First-principles data

crystal, symmetry, case, theory, remark, formation energy from the elements [eV/atom]
NiClBr, -, sheet, PBE+D3(BJ), -, -0.60
Y4SbBi3, Pm-3m, -, PBE, -, -0.98
In2Ga2P2SbAs, P3m1, 1 + 1 superlattice, PBE, -, -0.20
Zn2PBr, -, sheet, PET-OMat-S+D3(BJ) (machine-learned potential), -, -0.36
Li2BiSbS4, P4/mmm, 1 + 1 superlattice, MACE-MPA-0 (machine-learned potential), -, -0.65
Ag2AlGaTe4, P3m1, 2 + 2 superlattice, PBEsol, -, -0.16
ZrVRe, Imma, -, BLYP, -, -0.40
TaWS4, P-6m2, -, LDA, doubtful: it includes the strain energy of another functional's geometry, -1.11
LiCdB2, P-6m2, 1 + 1 superlattice, PET-OMat-S (machine-learned potential), -, 0.19
MoWSi4, P4/mmm, 1 + 1 superlattice, LAK, doubtful: it includes the strain energy of another functional's geometry, -0.30
Al2SbAs, P-4m2, 1 + 1 superlattice, PBEsol, -, -0.24
Cu2MnSnSe2S2, P-421m, 2 + 2 superlattice, PET-OMat-S (machine-learned potential), -, -0.37
Pt2NiPdGe4, Pm, 2 + 2 superlattice, LDA, -, -0.41
Fe2NiPtB4, Pm, 2 + 2 superlattice, PET-OMat-S (machine-learned potential), -, -0.18
HfZrNbNiSi4, P1, 2 + 2 superlattice, PBE, -, -0.56
Pd3CoSeSTe2, P3m1, 1 + 1 superlattice, r2SCAN, -, -0.21